[r2SCAN] barium tungsten tin oxide (Ba₄WSnO₈) (P4/mmm, #123) (remark: doubtful: two programs disagree under PBEsol): mean distance from the Ba site to its first shell of neighbours = 2.666 Å
[PBEsol] intermetallic Ba₃Al₂In₄ (C2/m, #12): mean distance from the Ba site to its first shell of neighbours = 3.676 Å
[r2SCAN] Ba2GeO4 (Ama2) (remark: doubtful: the result may have an error that comes from the set-up or the analysis): mean distance from the Ba site to its first shell of neighbours = 2.660 Å
[HSE06] Ba₅N₂SeS (Cm, #8): mean distance from the Ba site to its first shell of neighbours = 2.778 Å